First-principles data

LDA run on m-phase Hf0.5Zr0.5O2 (P21/c), Ge dopant at 3.12% of cation sites, non-charge-compensated O vacancies at 1.56% of O sites, fully relaxed Zr16Hf15GeO63 supercell, one special quasi-random structure (remark: not checked against measurements) finished: ΔE vs. Pca2_1 = -31.6 meV per formula unit
r2SCAN run on P21/c ZrO2 with 6.25% of the cations replaced by Zn, charge-balanced by O vacancies at 3.12% site concentration, fully relaxed Zr30Zn2O62 supercell, one special quasi-random structure (remark: not checked against measurements) finished: ΔE vs. Pca2_1 = -51.6 meV per formula unit
PBEsol run on Mg-substituted Pbca HfO2 (antipolar orthorhombic), Mg/(all cations) = 3.12%, compensating O vacancy site fraction = 1.56%, fully relaxed Hf31MgO63 supercell, one special quasi-random structure (remark: not checked against measurements) finished: ΔE vs. Pca2_1 = -13.5 meV per formula unit
HSE06 on r2SCAN+rVV10 geometries run on Zn-substituted Pbca Hf0.5Zr0.5O2 (antipolar orthorhombic), Zn/(all cations) = 9.38%, compensating O vacancy site fraction = 4.69%, fully relaxed Zr15Hf14Zn3O61 supercell, one special quasi-random structure (remark: not checked against measurements) finished: ΔE vs. Pca2_1 = -8.4 meV per formula unit
r2SCAN run on antipolar orthorhombic (Pbca) Hf0.5Zr0.5O2 with Sm on 18.8% of the cation sites and compensating vacancies on 4.69% of the O sites, stress-free, one quasi-random Hf13Zr13Sm6O61 cell (remark: not checked against measurements; the polar phase is strongly distorted; a more distorted form of the stress-free polar phase is lower; the antipolar phase is strongly distorted) finished: ΔE vs. Pca2_1 = -17.5 meV per formula unit
PBEsol run on dual cation-doped m-ZrO2 (P21/c) with Al on 6.25% and Gd on 6.25% of cation sites and charge-compensating vacancies on 3.12% of O sites, fully relaxed Zr28Al2Gd2O62 supercell, one special quasi-random structure (remark: not checked against measurements; a more distorted form of the stress-free polar phase is lower) finished: ΔE vs. Pca2_1 = -49.8 meV per formula unit
PBEsol run on m-phase ZrO2 (P21/c), uncompensated V_O site fraction 6.25%, Zr32O60 periodic cell, no epitaxial constraint, relaxed lattice (remark: not checked against measurements) finished: ΔE vs. Pca2_1 = -37.3 meV per formula unit
LDA run on HfO2 in the orthorhombic Pbcn structure with 3.12% Y and 3.12% Ta substitution on the cation sublattice, fully relaxed Hf30YTaO64 supercell, one special quasi-random structure (remark: not checked against measurements) finished: ΔE vs. Pca2_1 = 119.3 meV per formula unit